First-principles data

[rVV10] AlIn3O4Cl4 (space group Fmm2): effective mass of electrons = 0.32 m_e
[SG4] Rb1 S4 Sb2 Tl1 (space group C2, no. 5): effective mass of electrons = 0.64 m_e
[PBEsol] Na4AuHCl2 (space group P2/m): effective mass of electrons = 0.28 m_e
[GAM] Br1 Cl4 Hf2 I3 (space group P1, no. 1): effective mass of electrons = 2.10 m_e
[SCAN+rVV10] Br1 Cl1 I6 Mg4 (space group Cm, no. 8): effective mass of electrons = 0.43 m_e
[r2SCAN+D3(BJ)-ATM] SrCaMgSe3 (space group C2/c) (remark: doubtful): effective mass of electrons = 0.41 m_e
[PBEsol] BaTa₂O₆ (barium metatantalate) (space group P3̄1m, no. 162) (remark: doubtful): effective mass of electrons = 1.89 m_e
[revTPSS] RbTaO₃ (rubidium tantalate) (space group R3̄, no. 148): effective mass of electrons = 4.88 m_e
[MS1] CsAg₂Br₃ (cesium silver bromide) (space group Immm, no. 71): effective mass of electrons = 0.31 m_e
[r²SCAN] Br3 Ca3 P1 (space group Pm3̄m, no. 221): effective mass of electrons = 0.42 m_e
[r²SCAN] Se1 Te1 Zn2 (space group Pmc2₁, no. 26): effective mass of electrons = 0.13 m_e
[r²SCAN] Pb₆SnTe₇ (lead tin telluride) (space group R3̄m, no. 166) (remark: doubtful): effective mass of electrons = 0.16 m_e
[HSE06] Na₂TlCl₃ (sodium thallium chloride) (space group Immm, no. 71): effective mass of electrons = 0.79 m_e
[r²SCAN] Li₂PbBr₄ (lithium lead bromide) (space group C2/m, no. 12): effective mass of electrons = 0.51 m_e
[PBEsol+U] InMnGaF₆ (indium manganese gallium fluoride) (space group P312, no. 149): effective mass of electrons = 0.51 m_e
[r²SCAN] Cu2MgSiO4 (space group C2/m): effective mass of electrons = 0.54 m_e
[r2SCAN+D3(BJ)-ATM] YAgO₂ (yttrium silver oxide) (space group C2/m, no. 12): effective mass of electrons = 0.62 m_e
[PBEsol] CaBiO₃ (calcium bismuth oxide) (space group R3, no. 146) (remark: doubtful): effective mass of electrons = 5.56 m_e
[PBEsol] Sr₃WO₆ (tristrontium tungstate) (space group C2/m, no. 12): effective mass of electrons = 0.93 m_e
[rev-vdW-DF2] AsOCl (arsenic oxychloride) (space group P4/nmm, no. 129): effective mass of electrons = 0.31 m_e
[HSE06+D3(BJ)] As1 Br1 O1 (space group P4/nmm, no. 129): effective mass of electrons = 0.25 m_e
[r²SCAN] Cd2 S2 Te3 Zn3 (space group R3m, no. 160): effective mass of electrons = 0.13 m_e
[HSE06] RbSrRhF₆ (rubidium strontium rhodium fluoride) (space group P312, no. 149) (remark: doubtful): effective mass of electrons = 4.88 m_e
[r²SCAN] Na₂BaP₂ (sodium barium phosphide) (space group I4/mmm, no. 139): effective mass of electrons = 0.42 m_e